Simulation summary

Within r²SCAN+rVV10, ZnMn2Sr3P4 in #156 is found to have a ΔEf of -0.95 eV/atom.

Ba2CuReO6 in R3m was studied in DFT (r2SCAN), where its atomic volume equals 13.7 Å³ per atom.